Computed values

Formula  Space group  System  Functional  Result
ZrHfSi2  P4/mmm  +3% [100] uniaxial strain  r²SCAN  lattice constant c 5.359 Å; density 6.934 g/cm³; mean distance to the nearest neighbour 2.680 Å; shortest distance from Hf to its first shell of neighbours 2.680 Å; longest distance from Hf to its first shell of neighbours 2.700 Å; mean transverse strain -1.105 %
Pd12WMg3  P4/mmm  pressurized to 12 GPa  r²SCAN  lattice constant a 3.836 Å; lattice constant c 15.46 Å; density 11.20 g/cm³; mean distance to the nearest neighbour 2.694 Å; shortest distance from W to its first shell of neighbours 2.681 Å; longest distance from W to its first shell of neighbours 2.713 Å